Simulation summary

DD-PBE0 on HSE06 geometries gives a Sr-on-Hf substitution next to a Ti-on-Hf substitution (SrHf–TiHf) in baddeleyite-type HfO2 (charge -1, spin 1/2, about C1 symmetry, nucleus: Ti with 6 O at 1.84 to 2.17 Å, part of the defect, 2.85 Å from the atom with the most spin) (remark: this charge is never the stable one) a ∫(ρ↑ − ρ↓) dV over the atom's Voronoi cell of -0.017 electrons.